Simulation summary

DFT-PBEsol gives MgZn5Se6 (P3m1) an energy of formation of -0.75 eV per atom.
rSCAN predicts that Pb2CoNbO6 (Fm-3m) has an energy of formation of -1.84 eV per atom.